DFT results

Compound	Space group	Case	Functional	Remark	Result
gas-phase ligand exchange Ti(N(CH3)2)4 + Si2H6 → TiH(N(CH3)2)3 + CH3N(CH3)SiH2SiH3	-	-	ωB97X-D3(BJ)	-	ΔS of reaction at 1 bar and 298 K 20.6 J/(mol K); ZPE correction to ΔH_rxn 2.1 kJ mol⁻¹
LuRhGe	Pnma	r2SCAN structure, axes b < a < c	r²SCAN + Boltzmann transport with a constant relaxation time	this method missed its lab check on Hall coefficients for a constant mean free path	ordinary low-field Hall coefficient R_H for B ∥ a at 295 K (negative for electrons) 3.47 ×10⁻¹⁰ m³/C; ordinary Hall coefficient for B ∥ b and ω_cτ ≪ 1 at 295 K (R_H < 0 for electrons) 2.29 ×10⁻¹⁰ m³/C; normal Hall coefficient at 295 K in a weak magnetic field parallel to c (negative for n-type conduction) -3.01 ×10⁻¹⁰ m³/C; low-field ordinary Hall constant at 295 K, averaged over field directions (positive if hole-like) 0.916 ×10⁻¹⁰ m³/C
MgAl2O4 spinel	Fd-3m, cubic	chromium-on-aluminum substitution (CrAl)	DD-RSH-CAM	the carriers may be the host's own; a charge may not be stable; this method missed its lab check	most positive stable charge state 3 e
amorphous mixed oxide of indium, gallium and zinc in the atomic proportions 4:1:1	-	Ga atom (neighbours O at 1.85, 1.89, 1.90, 1.91 and 2.13 Å; nearest metal Ga at 2.88 Å), defect-free, quenched sample 4	LAK ΔSCF on r²SCAN geometries	not checked against measurements; a learned potential made the glass	E_B(Ga 2p) − ⟨E_B(Ga 2p, defect-free film)⟩ -0.03 eV
adsorbed cyclo-CH2CH2CH2CHCH on the (111) surface of rhodium	-	-	rev-vdW-DF2	-	zero-point energy change on adsorption (ΔZPE) -0.02 eV; q_ads (Bader) 0.00 e; ΔΦ upon adsorption (1 adsorbate per 1.01 nm²) -0.93 eV; highest unscaled harmonic adsorbate frequency ω_max 3010 1/cm
ordered Hf0.5Zr0.5O2	Pc, monoclinic	aluminum-on-hafnium substitution (AlHf), polar orthorhombic phase, Hf and Zr in alternate (001) planes, charge 0, spin 1/2, about C1 symmetry, nucleus: Hf with 7 O at 2.01 to 2.44 Å, 2.44 Å from the atom with the most spin	PBEsol on HSE06 geometries	a lower, rearranged state exists; the isotropic part lacks core polarization	¹⁷⁷Hf isotropic hyperfine parameter a_iso -9.65 MHz; b(¹⁷⁷Hf) in A∥ = a + 2b -0.23 MHz
gaseous GaCl2Br	-	name: bromodichlorogallium	binary-encounter-Bethe (BEB) theory on Hartree-Fock orbitals with an ωB97M-V threshold	not checked against measurements	total electron-impact ionization cross section at 100 eV 11.6 Å²; total electron-impact ionization cross section at 200 eV 9.15 Å²; total electron-impact ionization cross section at 500 eV 5.44 Å²; total electron-impact ionization cross section at 1000 eV 3.35 Å²
reaction Ru(CH2CHCH2)2(cod)* + O* → Ru(CH2CHCH2)2* + cyclo[CH(O)CH2CH2CHCHCH2CH2CH]* on Ru(0001)	-	cod: 1,5-cyclooctadiene	optB88-vdW//rev-vdW-DF2	the same calculation in rev-vdW-DF2 missed its lab check; only an estimate, as no saddle converged	energy barrier measured from the isolated adsorbed reactants 1.89 eV
a free-standing (10-10) film of 6 cation layers cut from wurtzite (P63mc) ZnO	-	2×1 cell, with 2 HCl taken up on each face per 34 Å² cell	r²SCAN+rVV10	not checked against measurements; sensitive to the arrangement of H	absolute value of the vacuum-level discontinuity across the film 0.00 eV; Δ(E_vac − E_VBM) relative to the bare film (bulk VBM, mean of the two faces) 1.36 eV
3C-SiC	F-43m, cubic	gallium-on-carbon substitution (GaC)	r²SCAN with HSE06 band edges	a charge may not be stable; an unsure finite-size correction; this method missed its lab check	(3+/2+) defect level above the top of the valence band 0.13 eV; (3+/2+) defect level below the bottom of the conduction band 2.10 eV
additional ruthenium atom in the amorphous Ru50Zr50 matrix	-	relaxed from the largest voids, mean over sites	DFT (r2SCAN)	this method missed its lab check; a learned potential made the glass; single hops understate the barrier to diffusion	min E_m (single hop) 1.13 eV
Be_Ti in a-Ti42C17N41	-	mean over sites	RPBE on r²SCAN geometries	not checked against measurements; a learned potential made the glass; some hops differ from the host atom's; sites were chosen for an easy hop of the host's atom	binding energy to a neighboring Ti vacancy (positive = attractive) 0.30 eV; ΔE_a vs Ti self-diffusion, vacancy hop (barrier difference − binding) -0.63 eV